{"compound": "Si dangling bond (Si₂Ge back-bonds) near the interface of HfO2/SiO2 with Si0.5Ge0.5(001) strained to the Si lattice", "system": "0.6 Å into the Si0.5Ge0.5 from interface 4, the lower (001) face of Si0.5Ge0.5 against SiO2, total charge +1, reaction: Si-H + H on an anion → bare Si + H2", "method": "r²SCAN", "remark": "one path at one site in one model; the same calculation in HSE06 missed its lab check", "energy of the transition state relative to the neutral dangling bond alone, H2 in the gas and a hole at the valence edge of Si0.5Ge0.5 [eV]": 1.18}